Calculated properties

| Formula | Symmetry | Case | Functional | Remark | Result |
|---|---|---|---|---|---|
| bare Ni(111) | - | ordered monolayer of the carboxylic acid C13H23F3O2 (R-COOH → RCOO* + ½ H2, R = 12,12,12-trifluorododecyl), 3.21 molecules per nm², 1 per cell | BEEF-vdW on rev-vdW-DF2 geometries | this kind of calculation missed its lab check; such changes were mostly too negative | coating-induced work function change -0.31 eV |
| α-Al₂O₃ | - | substitutional Zn on the Al site paired with substitutional Ga on the Al site (Zn_Al–Ga_Al), charge -1, atom: O with 2 Al at 1.80 to 1.88 Å, 1 Zn at 1.94 Å and 1 Ga at 2.00 Å, 1.9 Å from the defect | HSE06 ΔSCF on r²SCAN geometries | such values missed their lab check | O 1s XPS chemical shift relative to the defect-free host -0.86 eV |
| attack of aqueous F⁻ on the oxide of SiGe (modeled by the Ge(OH)F₂-OSiH₃ cluster) with rupture of the Ge–O bond | - | 3 further explicit waters, etchant at 1 mol/L, associative path | PBE0-D3(BJ)/SMD//B3LYP-D4 | this method missed its lab check; in ωB97M-V/SMD it lies below a neighboring minimum, so is no barrier from that side | ΔG(separated reactants → TS2) at 25 °C (H transfer) -11.8 kJ/mol; Gibbs free energy of the fourth transition state (H transfer) relative to the separated reactants at 25 °C -2.6 kJ/mol |
| germanium-doped cubic BN (space group F-43m), 6.25% N-site substitution, 5.3×10²¹ cm⁻³ | - | periodic array of neutral dopants, at the undoped r2SCAN lattice, site symmetry -43m | DFT (r2SCAN) | not checked against measurements; another form is close in energy, and other methods may prefer it | calculated ΔE_g from dopant-induced strain only -0.095 eV |
| O4 Si1 Zr1 | I4₁/amd | interstitial H paired with substitutional Y on the Zr site (Hᵢ–Y_Zr), charge -1, spin 1/2, about C1 symmetry, nucleus: Y with 8 O at 2.22 to 2.50 Å, part of the defect, 3.74 Å from the atom with the most spin | DD-PBE0 on HSE06 geometries | this charge is never the stable one | integrated spin magnetization in the atom's Voronoi volume 0.000 electrons |
| MgO | Fm-3m | Ga on Mg's site next to Ga on Mg's site, charge +1, spin 1/2, about C2v symmetry, nucleus: Ga with 6 O at 2.07 to 2.27 Å, part of the defect and with the most spin | hybrid DFT (HSE06) | this charge is never the stable one | C_Q(⁶⁹Ga) -1.41 MHz; electric field gradient asymmetry parameter 0.58; integrated spin magnetization in the atom's Voronoi volume 0.373 electrons; s-projected spin magnetization within the atom's PAW sphere 0.367 electrons; local p-channel spin population (PAW-sphere projection) 0.015 electrons; N_d↑ − N_d↓ in the atom's PAW sphere -0.003 electrons |
| hydrolysis of the Zr–O bond in the ZrO₂ cluster model Zr(OH)₃-OZr(OH)₃ by H2O in aqueous solution | - | 2 further explicit waters, in pure water, hydrolysis | r²SCAN-D4/SMD//B3LYP-D4 | this method missed its lab check; includes the metal's uptake of water; the metal may hold too few waters; forms with a further bridge, which can be much lower, were left out | ΔG_RC relative to isolated reactants (T = 25 °C) -61.0 kJ/mol; ΔG_PC relative to isolated reactants (T = 25 °C) -16.6 kJ/mol |
| wurtzite GaN | - | substitutional Sc on the Ga site paired with substitutional Li on the Ga site (Sc_Ga–Li_Ga), net spin 1 μB at charge -1 and 0 μB at charge -2 | HISS | such barriers missed their lab check, and real ones can be far lower | classical electron trapping barrier from configuration-coordinate potential energy curves, defect charge -1 before capture 0.74 eV; activation barrier for capture of an electron at charge -1, Marcus model 0.80 eV; Marcus activation energy for hole capture by the defect in charge state -2 0.14 eV |
| reaction Ru(chd)(CO)3* → Ru(chd)(CO)2* + CO* on Al-terminated RuAl(100) precovered with 4.3 C2H5 per nm² | - | 1.61 nm² cell, chd: 1,3-cyclohexadiene | harmonic transition-state theory on r²SCAN+rVV10//rev-vdW-DF2 | the same calculation in rev-vdW-DF2 missed its lab check on clean surfaces' barriers; the saddle has no imaginary mode on a rigid slab; DFT didn't follow the whole path; may be too fast, as any rise to the separated fragments isn't counted | log10 of the forward rate constant in s⁻¹ at 200 °C -2.9; log10 of the forward rate constant in s⁻¹ at 300 °C -0.7; log10 of the forward rate constant in s⁻¹ at 400 °C 0.8; log10(s_r) at 300 °C, with s_r the reactive sticking coefficient without blocking by the layer -12.2 |
| clean (111)A surface of InP with 2×2 reconstruction | - | reaction GaCl(g) → GaCl* (adsorption of a growth species), 1.80 nm² cell | rev-vdW-DF2//r²SCAN+rVV10 | not checked against measurements | E_ads (negative for exothermic adsorption) -1.13 eV |
| bare β-Ga2O3(010) | - | surface Ga atom (bonded to 3 O, and to Cl of the adsorbate; 0.3 Å below the adsorbate-free surface's top heavy atom) beside reacted MoO2Cl2 (split into ClMoO2 (on Ga and O) and Cl (on Ga)), coverage 0.73 per nm² | HSE06 ΔSCF on r²SCAN+rVV10 geometries | its lab check passed, but had no case like this; the surface is metastable, as it has a lower form; its calibration, in a metal, may not carry over; other products may be lower | E_B(Ga 2p3/2) (adsorbate-free surface E_vac = 0, calibrated to one experimental line) 1123.36 eV |
| Si-I | - | interstitial H paired with substitutional Ag (Hᵢ–Ag_Si), in its lowest form at each charge | DFT (r2SCAN) | the spin is unsure | (+/0) CTL above the VBM 0.07 eV; pressure coefficient of the energy separation from the VBM up to the (+1/0) level 28 meV/GPa; pressure coefficient of the energy separation from the (+1/0) level up to the CBM -45 meV/GPa |
| gas-phase ligand exchange Ni(tmeda)Cl2 + Al(C2H5)3 → Ni(tmeda)(C2H5)Cl + Al(C2H5)2Cl | - | tmeda: tetramethylethylenediamine | PW6B95-D3(BJ)//ωB97X-D3(BJ) | not checked against measurements; a ground state's spin is unsure | Δ_rH(298 K) 21.6 kJ/mol |
| elementary step CH₃C(O)CC(CH₃)O* → CH₃CCC(CH₃)O* + O* at the Co/Si-terminated (110) surface of CoSi₂ | - | - | harmonic transition-state theory on RPBE//rev-vdW-DF2 | - | log10 of the reverse rate constant in s⁻¹ at 300 °C, per site at unit coverages -1.3 |
| Re single atom on pristine 1T-phase PtS₂ monolayer, free-standing | - | - | HSE06+rVV10 on r²SCAN+rVV10 geometries | the same calculation in r2SCAN+rVV10 missed its lab check; may not be converged; at its deepest site the atom has taken the place of one Pt, which it pushed off | binding energy at the most stable site, relative to the free atom (positive = bound) 4.33 eV |
| a-Ga-Zn-O (cation ratio Ga:Zn = 1:1) | - | O atom (bonded to 1 Ga and 3 Zn; 3.92 Å from the defect) at an O vacancy (charge 0; the missing O was bonded to 1 Ga and 2 Zn; nearest metals Ga at 1.5 Å, Zn at 1.6 Å, Zn at 1.7 Å, Zn at 3.5 Å and Zn at 3.6 Å) | HSE06 on r²SCAN geometries | such values missed their lab check; a learned potential made the glass | C_Q(¹⁷O) -2.64 MHz |
| bare TiN(100) surface | - | ordered monolayer of the phosphonic acid C12H24F3O3P (R-PO(OH)2 → RPO3H* + ½ H2, R = 12,12,12-trifluorododecyl), 3.74 molecules per nm², 1 per cell | optB88-vdW on rev-vdW-DF2 geometries | not checked against measurements; noisy by about 0.05 eV | work function of the bare surface 3.20 eV |
| a shorted capacitor of wurtzite Al0.67Sc0.33N (0001) between Mo(110) electrodes | - | 8 cation planes thick, ordered alloy with zigzag chains of the rarer cation, bcc Mo strained to fit the film, abrupt single-domain model, with Sc in place of all the outermost cations at its top interface | PBEsol on r²SCAN+rVV10 geometries | not checked against measurements | E_up − E_down per unit area 0.28 J m-2 |
| reaction TaH3Cp2(g) + 4 SiHCl3(g) + 13/6 H2(g) → TaSi2(s) + 10/3 CH3CCH(g) + 2 SiCl2(g) + 8 HCl(g) | - | - | RPBE//rev-vdW-DF2 | this method missed its lab check, putting depositions too far uphill | reaction energy (electronic) 11.29 eV; Gibbs reaction energy at 200 °C, all gases at 1 bar each 6.19 eV; Gibbs reaction energy at 300 °C, all gases at 1 bar each 5.15 eV; Gibbs reaction energy at 400 °C, all gases at 1 bar each 4.13 eV |
| a-In-Zn-O (cation ratio In:Zn = 5:1) | - | In atom (bonded to 6 O at 2.11 to 2.38 Å), defect-free, quenched sample 5 | DFT (r2SCAN) | such values missed their lab check, which had only other elements; a learned potential made the glass | ¹¹⁵In quadrupole coupling C_Q (eQV_zz/h) 159 MHz; quadrupolar asymmetry parameter η_Q 0.28 |
| CCHC(O)O* dissociation into CHC* and CO₂* on Pt(111) | - | - | RPBE//rev-vdW-DF2 | not checked against measurements | reaction energy at infinite separation of the adsorbed species -0.09 eV |
| polar orthorhombic (Pca21) Hf₀.₅Zr₀.₅O₂ | - | (101) film at 0% biaxial strain, one quasi-random Hf16Zr16O64 cell, uniform polarization reversal with oxygen crossing the cation planes, through Pbcm | r²SCAN+rVV10 | not checked against measurements | switching barrier E_b 153.9 meV per formula unit; P_sp (half the switching charge along c) 67.3 μC cm⁻²; spontaneous polarization P_s perpendicular to the film plane 48.4 μC cm⁻² |
| V_In close to the interface of Al₂O₃ and In-terminated InP(001) | - | 0.2 Å into the InP from interface 1, the upper cation-terminated (001) face of InP against Al2O3, at a site bonded to 3 O + 2 P | TASK | one site in one model; a metastable level in HSE06; not converged with the cell's size; a charge may be bound only by the small cell; the same calculation in HSE06 missed its lab check | thermodynamic charge-state transition energy (-2/-3) from the valence band top of InP 0.95 eV |
| monoclinic HfO₂ | - | substitutional La on the Hf site paired with substitutional C on the O site (La_Hf–C_O), charge 0, spin 1/2, on the O site with 4 Hf at a mean 2.20 Å, about C1 symmetry, nucleus: O with 3 Hf at 2.02 to 2.14 Å, 4.49 Å from the atom with the most spin | hybrid DFT (HSE06) | - | local p-channel spin population (PAW-sphere projection) 0.012 electrons |